Computed values

| Crystal | Space group | Case | Method | Remark | Result |
|---|---|---|---|---|---|
| TaNb9 | P4/mmm | +2% biaxial strain in the (001) plane | DFT (r2SCAN) | doubtful: the k-mesh, or the interpolation on it, may be too coarse | average DOS within approximately ±0.2 eV of the Fermi level 1.546 states/eV per atom |
| 1T-PtSe2 | P-3m1 | - | DFT-LDA | - | average DOS within approximately ±0.2 eV of the Fermi level 0.249 states/eV per atom; Fermi-surface average of vF 3.799 10⁵ m/s |
| AuPd2AgSn2 | P3m1 | - | DFT (PBEsol) | - | average DOS within approximately ±0.2 eV of the Fermi level 0.340 states/eV per atom |
| Mn2Ge | P6_3/mmc | -3% uniaxial strain along [0001] | PBEsol+SOC | - | average DOS within approximately ±0.2 eV of the Fermi level 1.005 states/eV per atom; largest on-site spin moment 1.923 μB; largest orbital moment magnitude on any atom 0.032 μB |
| Hf5ZrZn2O2 | Amm2 | at 4 GPa | hybrid DFT (HSE06) | - | average DOS within approximately ±0.2 eV of the Fermi level 0.385 states/eV per atom |
| PtLi8 | I4/mmm | -2.4% biaxial strain in the (001) plane | DFT (r2SCAN) | - | average DOS within approximately ±0.2 eV of the Fermi level 0.368 states/eV per atom |
| TiMo5 | Cmmm | on the lattice of HfMo5 | DFT (PBEsol) | - | average DOS within approximately ±0.2 eV of the Fermi level 0.488 states/eV per atom; Hill-averaged shear modulus GH 96.26 GPa; E_Hill 250.0 GPa; ν_VRH 0.299; isotropic aggregate VP 6.058 km/s; transverse elastic wave velocity in the polycrystal 3.246 km/s |
| YPdAl5 | P4/mmm | +1% uniaxial strain along [100] | DFT (PBEsol) | - | average DOS within approximately ±0.2 eV of the Fermi level 0.312 states/eV per atom; strain energy Es 0.956 meV/atom; axial stress under uniaxial loading (tensile positive) 1.711 GPa |
| TaMn2Ga | P4/mmm | - | DFT (PBEsol) | - | average DOS within approximately ±0.2 eV of the Fermi level 0.630 states/eV per atom; Fermi-surface average of vF 2.622 10⁵ m/s; spin polarization near EF -64.33 %; largest on-site spin moment 1.291 μB |
| V3Pd2Pt | P4/mmm | +0.8% uniaxial strain along [110] | TPSS | - | average DOS within approximately ±0.2 eV of the Fermi level 0.872 states/eV per atom |
| MnFeAl | I4mm | - | r²SCAN-L | - | average DOS within approximately ±0.2 eV of the Fermi level 0.792 states/eV per atom; Fermi-surface average of vF 2.319 10⁵ m/s; spin polarization near EF -12.58 %; largest on-site spin moment 1.205 μB |
| RuIrNi3Al5 | P4mm | - | BLYP | - | average DOS within approximately ±0.2 eV of the Fermi level 0.434 states/eV per atom |
| PdAg | P21/m | - | PBEsol+SOC | - | average DOS within approximately ±0.2 eV of the Fermi level 0.483 states/eV per atom |
| BaAl2SnO6 | P4/mmm | - | DFT (r2SCAN) | - | average DOS within approximately ±0.2 eV of the Fermi level 0.132 states/eV per atom |
| Nb3Si2 | P4/mbm | -3% biaxial strain in the (110) plane | hybrid DFT (HSE06) | - | average DOS within approximately ±0.2 eV of the Fermi level 0.468 states/eV per atom |
| MgPt4PdSb | P4/mmm | - | WC | - | average DOS within approximately ±0.2 eV of the Fermi level 0.381 states/eV per atom |
| AgFeRh4Al2 | P4/mmm | - | optB88-vdW | - | average DOS within approximately ±0.2 eV of the Fermi level 0.505 states/eV per atom; spin polarization near EF -3.71 %; largest on-site spin moment 3.097 μB |
| Ba2NbMoO6 | Fm-3m | at 10 GPa | DFT-LDA | not the ground state; doubtful: the k-mesh, or the interpolation on it, may be too coarse | average DOS within approximately ±0.2 eV of the Fermi level 0.335 states/eV per atom |
| TiZr2Rh4Zn | R-3m | - | DFT (r2SCAN) | - | average DOS within approximately ±0.2 eV of the Fermi level 0.834 states/eV per atom |
| AuGa4Sb | R-3m | - | hybrid DFT (HSE06) | - | average DOS within approximately ±0.2 eV of the Fermi level 0.374 states/eV per atom |
| Nb2GaC | R3m | - | r²SCAN+SOC | - | average DOS within approximately ±0.2 eV of the Fermi level 0.381 states/eV per atom; Fermi-surface average of vF 4.970 10⁵ m/s |
| TaWMo2C4 | P3m1 | +2% biaxial strain in the (0001) plane, other dimensions held | DFT (r2SCAN) | - | average DOS within approximately ±0.2 eV of the Fermi level 0.335 states/eV per atom; strain energy Es 21.42 meV/atom; average of the two in-plane principal stresses (tension taken as positive) 15.35 GPa |
| ErIrSi3 | I4mm | +1.6% uniaxial strain along [001], other dimensions held | PBEsol+SOC | - | average DOS within approximately ±0.2 eV of the Fermi level 1.357 states/eV per atom; largest on-site spin moment 2.347 μB; largest orbital moment magnitude on any atom 3.593 μB |
| V2GaC | P63/mmc | +1% biaxial strain in the (0001) plane | hybrid DFT (HSE06) | - | average DOS within approximately ±0.2 eV of the Fermi level 0.420 states/eV per atom; strain energy Es 2.886 meV/atom; average of the two in-plane principal stresses (tension taken as positive) 3.749 GPa |